Relaxed structures from a DFT study of interstitial He at the 1/2⟨110⟩ 60° dislocation in Au (Fm-3m)

They can include metastable forms and reference structures, such as a clean host or a free molecule. Learned potentials proposed many of the starting structures, and made any amorphous part.

The defect in the dipole's cell (Au630He), relaxed in PBEsol with the first 423 atoms held:
631
Lattice="43.9403 0 -0.7218 1.2405 28.2963 0.7132 0 0 8.6613" pbc="T T T"
Au 20.598 1.246 -0.286
Au 22.343 3.484 -0.265
Au 42.462 10.467 -0.264
Au 44.093 12.923 -0.321
Au 29.203 5.614 -0.243
Au 34.266 5.583 -0.192
Au 24.117 5.735 -0.234
Au 30.933 7.942 -0.177
Au 25.957 8.037 -0.189
Au 40.888 8.031 -0.162
Au 37.557 10.347 -0.157
Au 41.219 1.049 -0.068
Au 39.33 5.637 -0.109
Au 35.922 7.942 -0.146
Au 32.637 10.303 -0.128
Au 27.719 10.375 -0.126
Au 42.842 3.41 -0.025
Au 24.541 12.894 -0.036
Au 21.354 15.452 0.074
Au 19.93 20.302 0.224
Au 3.418 10.666 0.269
Au 21.758 22.606 0.272
Au 1.867 8.208 0.388
Au 1.799 15.387 0.369
Au 20.11 27.293 0.397
Au 0.494 5.775 0.713
Au 2.457 1.239 0.805
Au 4.097 3.591 0.917
Au 7.662 1.351 1.085
Au 18.012 1.334 1.193
Au 12.848 1.4 1.218
Au 24.919 3.391 1.15
Au 19.751 3.582 1.217
Au 31.735 5.588 1.218
Au 26.666 5.664 1.198
Au 21.545 5.822 1.233
Au 5.761 5.899 1.224
Au 43.357 8.107 1.224
Au 40.011 10.398 1.245
Au 41.647 12.837 1.196
Au 43.294 15.285 1.17
Au 9.334 3.659 1.262
Au 14.542 3.7 1.284
Au 36.798 5.597 1.295
Au 16.305 5.97 1.303
Au 33.429 7.931 1.283
Au 28.44 7.978 1.257
Au 38.409 7.977 1.301
Au 23.492 8.119 1.263
Au 18.646 8.322 1.307
Au 30.175 10.324 1.317
Au 35.1 10.313 1.308
Au 25.274 10.454 1.323
Au 43.805 1.14 1.448
Au 40.27 3.332 1.357
Au 41.872 5.698 1.374
Au 11.007 5.981 1.366
Au 9.122 8.33 1.445
Au 13.89 8.419 1.369
Au 20.42 10.669 1.357
Au 15.572 10.831 1.417
Au 22.11 13.006 1.426
Au 10.721 10.801 1.496
Au 12.356 13.234 1.533
Au 17.24 13.196 1.471
Au 23.786 15.341 1.499
Au 18.917 15.545 1.533
Au 4.005 22.616 1.545
Au 2.067 27.171 1.468
Au 5.866 10.718 1.619
Au 7.485 13.149 1.627
Au 9.132 15.587 1.625
Au 14.023 15.634 1.564
Au 20.619 17.889 1.6
Au 10.79 18.008 1.618
Au 15.715 18.008 1.606
Au 7.477 20.34 1.625
Au 12.456 20.394 1.639
Au 9.081 22.722 1.625
Au 5.604 24.982 1.56
Au 7.237 27.334 1.633
Au 4.296 8.295 1.67
Au 4.246 15.476 1.737
Au 5.88 17.917 1.686
Au 2.531 20.204 1.712
Au 17.445 20.357 1.665
Au 14.144 22.739 1.703
Au 19.211 22.674 1.725
Au 10.732 25.063 1.705
Au 0.971 10.565 1.813
Au 2.598 13.026 1.765
Au 0.98 17.745 1.847
Au 20.953 24.951 1.775
Au 15.841 25.058 1.786
Au 22.688 27.201 1.808
Au 12.407 27.382 1.825
Au 17.54 27.356 1.858
Au 1.488 3.501 2.22
Au 3.093 5.848 2.314
Au 5.052 1.319 2.366
Au 20.598 1.246 2.601
Au 10.262 1.38 2.627
Au 22.343 3.484 2.622
Au 6.723 3.623 2.591
Au 29.203 5.614 2.644
Au 42.462 10.467 2.623
Au 44.093 12.923 2.566
Au 15.429 1.388 2.66
Au 11.938 3.695 2.737
Au 17.148 3.66 2.698
Au 34.266 5.583 2.695
Au 24.117 5.735 2.653
Au 18.942 5.908 2.709
Au 30.933 7.942 2.711
Au 35.922 7.942 2.741
Au 25.957 8.037 2.698
Au 40.888 8.031 2.725
Au 21.054 8.219 2.725
Au 37.557 10.347 2.73
Au 41.219 1.049 2.819
Au 39.33 5.637 2.779
Au 8.383 5.939 2.796
Au 13.651 5.997 2.784
Au 11.514 8.386 2.846
Au 16.263 8.397 2.781
Au 32.637 10.303 2.759
Au 27.719 10.375 2.761
Au 22.843 10.556 2.78
Au 17.998 10.77 2.828
Au 42.842 3.41 2.863
Au 13.146 10.839 2.897
Au 24.541 12.894 2.851
Au 19.678 13.114 2.891
Au 14.798 13.238 2.943
Au 1.439 22.538 2.922
Au 3.031 24.902 2.941
Au 6.713 8.3 2.967
Au 8.297 10.752 2.992
Au 9.92 13.196 3.019
Au 21.354 15.452 2.961
Au 11.576 15.624 3.033
Au 16.472 15.608 2.99
Au 18.173 17.963 3.049
Au 6.548 22.679 3.028
Au 4.653 27.264 2.984
Au 5.044 13.1 3.134
Au 6.69 15.538 3.118
Au 8.333 17.971 3.086
Au 13.252 18.023 3.052
Au 4.998 20.283 3.091
Au 19.93 20.302 3.111
Au 9.963 20.378 3.069
Au 14.952 20.387 3.098
Au 11.613 22.74 3.112
Au 8.168 25.039 3.072
Au 3.418 10.666 3.156
Au 3.428 17.845 3.199
Au 21.758 22.606 3.159
Au 16.676 22.719 3.165
Au 18.393 25.019 3.232
Au 13.289 25.069 3.204
Au 9.827 27.364 3.191
Au 1.867 8.208 3.275
Au 1.799 15.387 3.256
Au 20.11 27.293 3.284
Au 14.975 27.384 3.3
Au 0.494 5.775 3.6
Au 2.457 1.239 3.692
Au 4.097 3.591 3.804
Au 7.662 1.351 3.972
Au 24.919 3.391 4.037
Au 18.012 1.334 4.08
Au 12.848 1.4 4.105
Au 19.751 3.582 4.104
Au 9.334 3.659 4.149
Au 31.735 5.588 4.105
Au 26.666 5.664 4.085
Au 21.545 5.822 4.12
Au 5.761 5.899 4.111
Au 28.44 7.978 4.144
Au 43.357 8.107 4.111
Au 40.011 10.398 4.132
Au 41.647 12.837 4.083
Au 43.294 15.285 4.057
Au 40.27 3.332 4.244
Au 14.542 3.7 4.171
Au 36.798 5.597 4.182
Au 16.305 5.97 4.191
Au 33.429 7.931 4.17
Au 38.409 7.977 4.188
Au 23.492 8.119 4.15
Au 18.646 8.322 4.194
Au 30.175 10.324 4.204
Au 35.1 10.313 4.195
Au 25.274 10.454 4.21
Au 20.42 10.669 4.245
Au 43.805 1.14 4.335
Au 41.872 5.698 4.261
Au 11.007 5.981 4.253
Au 9.122 8.33 4.332
Au 13.89 8.419 4.257
Au 15.572 10.831 4.304
Au 22.11 13.006 4.313
Au 10.721 10.801 4.383
Au 12.356 13.234 4.42
Au 17.24 13.196 4.358
Au 23.786 15.341 4.386
Au 18.917 15.545 4.42
Au 4.005 22.616 4.433
Au 5.604 24.982 4.447
Au 2.067 27.171 4.355
Au 5.866 10.718 4.506
Au 7.485 13.149 4.514
Au 9.132 15.587 4.512
Au 14.023 15.634 4.451
Au 20.619 17.889 4.487
Au 10.79 18.008 4.505
Au 15.715 18.008 4.493
Au 7.477 20.34 4.512
Au 12.456 20.394 4.526
Au 9.081 22.722 4.512
Au 7.237 27.334 4.52
Au 4.296 8.295 4.557
Au 4.246 15.476 4.624
Au 5.88 17.917 4.573
Au 2.531 20.204 4.599
Au 17.445 20.357 4.552
Au 14.144 22.739 4.59
Au 19.211 22.674 4.612
Au 10.732 25.063 4.592
Au 0.971 10.565 4.7
Au 2.598 13.026 4.652
Au 0.98 17.745 4.734
Au 20.953 24.951 4.662
Au 15.841 25.058 4.673
Au 22.688 27.201 4.695
Au 12.407 27.382 4.712
Au 17.54 27.356 4.746
Au 1.488 3.501 5.107
Au 3.093 5.848 5.201
Au 5.052 1.319 5.253
Au 20.598 1.246 5.488
Au 10.262 1.38 5.514
Au 15.429 1.388 5.547
Au 22.343 3.484 5.51
Au 6.723 3.623 5.478
Au 29.203 5.614 5.531
Au 24.117 5.735 5.54
Au 42.462 10.467 5.51
Au 44.093 12.923 5.453
Au 11.938 3.695 5.624
Au 17.148 3.66 5.586
Au 34.266 5.583 5.582
Au 18.942 5.908 5.596
Au 30.933 7.942 5.598
Au 35.922 7.942 5.628
Au 25.957 8.037 5.586
Au 40.888 8.031 5.612
Au 21.054 8.219 5.612
Au 32.637 10.303 5.647
Au 37.557 10.347 5.617
Au 27.719 10.375 5.648
Au 41.219 1.049 5.706
Au 39.33 5.637 5.666
Au 8.383 5.94 5.683
Au 13.651 5.997 5.671
Au 11.514 8.386 5.733
Au 16.263 8.397 5.668
Au 22.843 10.556 5.667
Au 17.998 10.77 5.715
Au 24.541 12.894 5.738
Au 42.842 3.41 5.75
Au 13.145 10.839 5.784
Au 19.678 13.114 5.778
Au 14.798 13.238 5.83
Au 21.354 15.452 5.848
Au 1.439 22.538 5.809
Au 3.031 24.902 5.828
Au 6.713 8.3 5.855
Au 8.297 10.752 5.879
Au 9.92 13.196 5.906
Au 11.576 15.624 5.92
Au 16.472 15.608 5.877
Au 13.252 18.023 5.939
Au 18.173 17.963 5.936
Au 6.548 22.679 5.916
Au 4.653 27.264 5.871
Au 3.418 10.666 6.043
Au 5.044 13.1 6.021
Au 6.69 15.538 6.005
Au 8.333 17.971 5.973
Au 4.998 20.283 5.978
Au 19.93 20.302 5.998
Au 9.963 20.378 5.956
Au 14.952 20.387 5.985
Au 21.758 22.606 6.046
Au 11.613 22.74 5.999
Au 8.168 25.039 5.959
Au 1.799 15.387 6.143
Au 3.428 17.845 6.086
Au 16.676 22.719 6.052
Au 18.393 25.019 6.119
Au 13.289 25.069 6.091
Au 9.827 27.364 6.078
Au 1.867 8.208 6.162
Au 20.11 27.293 6.171
Au 14.975 27.384 6.187
Au 0.494 5.775 6.487
Au 2.457 1.239 6.579
Au 4.097 3.591 6.692
Au 7.662 1.351 6.859
Au 24.919 3.391 6.925
Au 43.294 15.285 6.944
Au 18.012 1.334 6.968
Au 12.848 1.4 6.992
Au 19.751 3.582 6.991
Au 9.334 3.659 7.037
Au 31.735 5.588 6.992
Au 26.666 5.664 6.973
Au 21.545 5.822 7.007
Au 5.761 5.899 6.998
Au 28.44 7.978 7.031
Au 23.492 8.119 7.038
Au 43.357 8.107 6.999
Au 40.011 10.398 7.019
Au 41.647 12.837 6.971
Au 40.27 3.332 7.131
Au 14.542 3.7 7.058
Au 36.798 5.597 7.069
Au 41.872 5.698 7.149
Au 11.007 5.981 7.14
Au 16.305 5.97 7.078
Au 33.429 7.931 7.057
Au 38.409 7.977 7.075
Au 18.646 8.322 7.081
Au 13.89 8.419 7.144
Au 30.175 10.324 7.091
Au 35.1 10.313 7.083
Au 25.274 10.454 7.098
Au 20.42 10.669 7.131
Au 43.805 1.14 7.223
Au 9.122 8.33 7.219
Au 15.572 10.831 7.191
Au 22.11 13.006 7.2
Au 17.24 13.196 7.245
Au 2.067 27.171 7.242
Au 10.721 10.801 7.27
Au 12.356 13.234 7.307
Au 23.786 15.341 7.274
Au 18.917 15.545 7.307
Au 14.023 15.634 7.338
Au 4.005 22.616 7.32
Au 5.604 24.982 7.334
Au 4.296 8.295 7.444
Au 5.866 10.718 7.393
Au 7.485 13.149 7.402
Au 9.132 15.587 7.399
Au 20.619 17.889 7.374
Au 10.79 18.008 7.392
Au 15.715 18.008 7.38
Au 7.477 20.34 7.399
Au 12.456 20.394 7.413
Au 17.445 20.357 7.439
Au 9.081 22.722 7.399
Au 7.237 27.334 7.407
Au 2.598 13.026 7.539
Au 4.246 15.476 7.511
Au 5.88 17.917 7.461
Au 2.531 20.204 7.486
Au 14.144 22.739 7.477
Au 19.211 22.674 7.499
Au 20.953 24.951 7.549
Au 10.732 25.063 7.479
Au 0.971 10.565 7.586
Au 0.98 17.745 7.621
Au 15.841 25.058 7.56
Au 22.688 27.201 7.582
Au 12.407 27.382 7.599
Au 17.54 27.356 7.633
Au 1.488 3.502 7.994
Au 5.052 1.319 8.14
Au 3.093 5.848 8.088
Au 10.262 1.38 8.401
Au 15.429 1.388 8.434
Au 6.723 3.623 8.365
Au 11.938 3.695 8.511
Au 17.148 3.66 8.472
Au 18.942 5.908 8.483
Au 21.054 8.219 8.499
Au 8.383 5.939 8.569
Au 13.651 5.997 8.558
Au 11.514 8.386 8.62
Au 16.263 8.397 8.555
Au 22.843 10.556 8.554
Au 17.998 10.77 8.602
Au 6.713 8.3 8.741
Au 13.146 10.839 8.671
Au 19.678 13.114 8.665
Au 14.798 13.238 8.717
Au 1.439 22.538 8.695
Au 3.031 24.902 8.715
Au 8.297 10.752 8.766
Au 9.92 13.196 8.793
Au 11.576 15.624 8.807
Au 16.472 15.608 8.764
Au 13.252 18.023 8.826
Au 18.173 17.963 8.823
Au 9.963 20.378 8.843
Au 6.548 22.679 8.802
Au 8.168 25.039 8.846
Au 4.653 27.264 8.757
Au 5.044 13.1 8.908
Au 6.69 15.538 8.892
Au 8.333 17.971 8.86
Au 4.998 20.283 8.865
Au 14.952 20.387 8.872
Au 11.613 22.74 8.886
Au 16.676 22.719 8.939
Au 3.428 17.845 8.973
Au 18.393 25.019 9.006
Au 13.289 25.069 8.977
Au 9.827 27.364 8.965
Au 14.975 27.384 9.074
Au 30.906 0.921 -0.357
Au 25.773 1.062 -0.359
Au 32.587 3.248 -0.265
Au 27.492 3.319 -0.303
Au 36.053 0.973 -0.234
Au 39.202 12.769 -0.187
Au 40.85 15.203 -0.203
Au 42.48 17.642 -0.228
Au 37.704 3.291 -0.147
Au 29.419 12.724 -0.067
Au 34.314 12.695 -0.106
Au 35.973 15.111 -0.094
Au 37.611 17.537 -0.072
Au 39.217 19.985 -0.072
Au 31.097 15.086 -0.021
Au 26.219 15.229 0.032
Au 32.77 17.476 0.009
Au 34.448 19.92 0.05
Au 27.912 17.566 0.086
Au 23.057 17.779 0.14
Au 29.64 19.903 0.132
Au 24.826 20.104 0.191
Au 26.718 22.427 0.207
Au 37.675 22.392 0.219
Au 34.007 24.629 0.226
Au 28.685 24.682 0.236
Au 31.358 22.211 0.34
Au 23.522 24.878 0.31
Au 30.452 26.918 0.261
Au 25.274 27.124 0.331
Au 39.218 24.729 0.411
Au 35.64 26.966 0.36
Au 42.791 22.474 0.588
Au 40.838 27.028 0.571
Au 44.394 24.816 0.696
Au 33.472 0.935 1.137
Au 28.353 0.98 1.071
Au 23.18 1.153 1.119
Au 30.047 3.268 1.151
Au 35.141 3.26 1.232
Au 41.614 20.016 1.243
Au 38.631 0.999 1.301
Au 36.758 12.726 1.303
Au 38.409 15.151 1.3
Au 40.04 17.58 1.3
Au 31.867 12.69 1.361
Au 26.975 12.794 1.391
Au 33.538 15.084 1.39
Au 35.192 17.502 1.425
Au 28.654 15.135 1.451
Au 30.339 17.481 1.5
Au 32.067 19.843 1.534
Au 36.814 19.982 1.459
Au 35.026 22.344 1.517
Au 25.488 17.669 1.56
Au 27.243 20.005 1.613
Au 31.341 24.619 1.647
Au 22.386 20.207 1.656
Au 29.079 22.339 1.735
Au 24.248 22.517 1.694
Au 36.591 24.675 1.744
Au 26.092 24.792 1.72
Au 33.038 26.918 1.737
Au 27.865 27.03 1.729
Au 40.185 22.422 1.789
Au 38.226 26.979 1.901
Au 41.793 24.749 2.011
Au 43.42 27.082 2.115
Au 30.915 0.93 2.54
Au 25.774 1.066 2.527
Au 44.035 20.094 2.542
Au 32.59 3.25 2.625
Au 27.493 3.321 2.584
Au 36.039 0.954 2.655
Au 37.701 3.285 2.742
Au 39.202 12.771 2.701
Au 40.85 15.202 2.682
Au 42.48 17.637 2.656
Au 29.418 12.723 2.821
Au 34.314 12.695 2.781
Au 35.974 15.113 2.796
Au 37.609 17.554 2.811
Au 39.204 19.994 2.82
Au 31.097 15.082 2.869
Au 26.218 15.227 2.92
Au 32.773 17.467 2.909
Au 34.431 19.954 2.935
Au 32.398 22.308 2.949
Au 27.912 17.564 2.975
Au 23.057 17.779 3.027
Au 29.669 19.925 3.018
Au 24.826 20.104 3.082
Au 26.705 22.436 3.15
Au 37.575 22.377 3.073
Au 33.968 24.62 3.091
Au 28.676 24.729 3.131
Au 23.519 24.879 3.194
Au 30.461 26.946 3.151
Au 25.271 27.129 3.214
Au 39.175 24.697 3.305
Au 35.617 26.925 3.252
Au 42.818 22.471 3.467
Au 40.812 27.014 3.458
Au 44.399 24.821 3.58
Au 33.457 0.917 4.023
Au 28.355 0.979 3.961
Au 23.18 1.153 4.006
Au 30.047 3.266 4.041
Au 35.135 3.254 4.119
Au 41.624 20.001 4.119
Au 38.618 0.99 4.185
Au 31.867 12.689 4.249
Au 36.758 12.725 4.191
Au 38.409 15.154 4.185
Au 40.041 17.573 4.182
Au 26.976 12.795 4.279
Au 28.656 15.14 4.339
Au 33.54 15.084 4.278
Au 35.188 17.531 4.307
Au 30.34 17.495 4.384
Au 25.489 17.67 4.448
Au 32.058 19.882 4.403
Au 36.795 19.989 4.358
Au 34.898 22.336 4.447
Au 27.26 20.014 4.495
Au 22.385 20.206 4.543
Au 29.314 22.361 4.503
Au 31.28 24.6 4.485
Au 24.244 22.519 4.588
Au 26.076 24.809 4.611
Au 33.028 26.861 4.632
Au 27.859 27.043 4.621
Au 40.265 22.417 4.651
Au 36.543 24.627 4.651
Au 38.189 26.958 4.788
Au 41.815 24.76 4.89
Au 43.428 27.088 4.998
Au 30.908 0.91 5.422
Au 25.773 1.064 5.418
Au 44.033 20.097 5.432
Au 36.019 0.945 5.536
Au 32.585 3.245 5.511
Au 27.493 3.318 5.472
Au 42.479 17.638 5.546
Au 37.695 3.282 5.625
Au 39.202 12.77 5.587
Au 40.85 15.202 5.57
Au 29.419 12.725 5.708
Au 34.314 12.695 5.668
Au 35.973 15.116 5.676
Au 37.611 17.537 5.692
Au 39.228 19.959 5.689
Au 31.098 15.09 5.753
Au 26.219 15.23 5.807
Au 32.77 17.485 5.793
Au 31.851 22.272 5.784
Au 27.915 17.572 5.86
Au 23.057 17.779 5.914
Au 29.672 19.934 5.891
Au 34.403 19.969 5.865
Au 37.773 22.37 5.882
Au 24.828 20.106 5.964
Au 26.741 22.436 5.991
Au 33.872 24.47 6.026
Au 28.663 24.716 6.001
Au 30.454 26.918 6.043
Au 23.516 24.881 6.085
Au 35.565 26.893 6.126
Au 25.27 27.13 6.107
Au 39.227 24.728 6.182
Au 40.837 27.029 6.34
Au 42.806 22.474 6.365
Au 44.4 24.819 6.468
Au 28.352 0.973 6.847
Au 33.449 0.915 6.904
Au 23.18 1.152 6.895
Au 30.045 3.265 6.925
Au 35.131 3.253 7.003
Au 41.62 20.012 7.015
Au 38.637 1.008 7.07
Au 31.867 12.692 7.134
Au 36.758 12.727 7.077
Au 38.409 15.148 7.074
Au 40.04 17.573 7.075
Au 26.975 12.793 7.166
Au 28.653 15.135 7.224
Au 33.537 15.084 7.163
Au 35.189 17.502 7.187
Au 36.838 19.926 7.22
Au 35.394 22.33 7.231
Au 30.336 17.486 7.268
Au 25.488 17.67 7.333
Au 32.035 19.909 7.316
Au 29.202 22.34 7.341
Au 27.252 20.011 7.375
Au 22.386 20.206 7.429
Au 31.296 24.539 7.418
Au 24.244 22.517 7.468
Au 36.642 24.727 7.527
Au 26.085 24.798 7.495
Au 33.012 26.853 7.504
Au 27.866 27.024 7.511
Au 40.215 22.425 7.562
Au 38.244 27.005 7.669
Au 41.814 24.758 7.78
Au 43.432 27.086 7.888
He 33.284 22.272 7.952
Au 44.032 20.101 8.32
